Simulation summary

We ran PBE on Ba2PbTi3O9 in P3m1 (remark: doubtful) and found that its hole effective mass (harmonic mean over directions) is 1.444 m0.
When scandium orthoaluminate in Imma is calculated with optB86b-vdW, the hole effective mass (harmonic mean over directions) is 1.295 m0.
When ordered Cs0.25K0.25Rb0.5I0.5Br0.5 in I-4m2 is calculated with MS2 (remark: doubtful), the hole effective mass (harmonic mean over directions) is 1.289 m0.
We ran PBEsol on ordered In0.5Ga0.5Se0.5Te0.5 in R3m and found that its hole effective mass (harmonic mean over directions) is 0.157 m0.